Calculated properties

r2SCAN predicts that MnIn4 (Im-3m) has a net spin moment of 0.0 μB per atom.